Q: What does rev-vdW-DF2 on r2SCAN+rVV10 geometries give for one V atom on suspended single-layer 1H-MoTe$_{2}$ with one O substituting for Te on the upper side (remark: not checked against measurements)?
A: The barrier to pass through the sheet from its deepest site is 2.67 eV.

Task: estimate the RPBE on r2SCAN+rVV10 geometries result for single Y atom on free-standing ML 1H-MoSe$_{2}$ with a pair of nearest-neighbour vacant Se columns (remark: not checked against measurements; the highest hop lies on one face, not in the crossing; leaving the opening costs more).
Answer: barrier to pass through the sheet from its deepest site 0.75 eV

Q: What does r2SCAN+rVV10 give for one Pt atom on free-standing pristine monolayer 1T-HfSe2 (remark: not checked against measurements)?
A: The barrier to pass through the sheet from its deepest site is 1.50 eV.

Task: estimate the rev-vdW-DF2 on r2SCAN+rVV10 geometries result for one Cd atom on a free-standing pristine SnS$_{2}$ monolayer with the octahedral 1T structure (remark: not checked against measurements; a lower state that displaces an atom of the sheet isn't counted).
Answer: barrier to pass through the sheet from its deepest site 1.92 eV